1. GaCl$_2$ (digallium tetrachloride) (space group Pnna, orthorhombic): r2SCAN+rVV10 density ρ 2.96 g/cm³, decomposition energy (negative if stable) 30 meV atom⁻¹, cohesive energy of the solid 3.11 eV atom⁻¹; vs observed: density = 2.74 g/cm³ (orthorhombic, 298 K)
2. Pd$_4$Ag$_3$Hg (space group C2/m, monoclinic): DFT-r2SCAN formation energy -0.1 eV atom⁻¹
3. Sr$_5$CuO$_3$(O$_2$)$_3$ (space group P2/c, monoclinic): r2SCAN+U+rVV10 compression modulus 90 GPa
4. Zn$_2$Sb$_6$Te$_4$Se$_5$S$_2$ (space group P$\bar{3}$m1, trigonal): r2SCAN+rVV10 formation energy -0.3 eV atom⁻¹
5. Fe$_2$O$_3$ (diiron trioxide) (space group C2/m, monoclinic): DFT-r2SCAN shear modulus G 27 GPa, Young's modulus of elasticity 73 GPa; vs observed: Fe2O3 (hematite, R-3c): Young's modulus = 275 GPa; Fe2O3 (α-alumina structure, R-3c): shear modulus = 88.2 GPa (single crystal, 300 K, dislocation shear modulus from single-crystal stiffnesses, not isotropic average)
6. Ca6Mg21Si2 (space group R3m): DFT-r2SCAN net magnetic moment μ 0.0 μB/atom
7. LiBa4BiTe3 (space group Pmmn): DFT-HSE06 calculated band gap E$_g$ 1.6 eV
8. Cu$_4$URuV$_6$O$_{24}$ (space group P2$_1$/c, monoclinic): r2SCAN+U+rVV10 volume 11 Å^3/atom
9. Y$_7$Ni$_8$TiOF$_{39}$ (space group P2, monoclinic): r2SCAN+U shear modulus G 37 GPa, Young's modulus of elasticity 100 GPa
10. Co$_2$AlB$_2$ (space group Cmmm, orthorhombic): DFT-r2SCAN largest site-resolved magnetic moment 0.54 μ_B, net magnetization 0.00 T, absolute value of the spin polarization at E$_F$ 0.00 %, energy change from FM to the most stable non-FM ordering -7 meV per magnetic atom
11. Sr$_2$GeAs$_4$ (space group I$\bar{4}$2d, tetragonal): DFT-r2SCAN volume 28 Å^3/atom
12. hexagonal Laves phase TaCr$_2$: DFT-r2SCAN compression modulus 260 GPa
13. Ba$_8$Ag$_2$SnTe$_5$ (space group I4/mmm, tetragonal): r2SCAN+rVV10 volume 43 Å^3/atom
14. Sr$_5$NiCu$_4$ (space group Cmcm, orthorhombic): DFT-r2SCAN net magnetic moment μ 0.0 μB/atom
15. CsBe2Al2SbTe4 (space group P-421m): HSE06+D3 calculated E$_g$^dir 2.00 eV, calculated SOC-corrected band gap 1.77 eV, density ρ 5.02 g/cm³, decomposition energy (negative if stable) 51 meV atom⁻¹
16. NaTi$_3$C$_2$O$_2$ (space group R$\bar{3}$m, rhombohedral): DFT-r2SCAN formation energy -1.9 eV atom⁻¹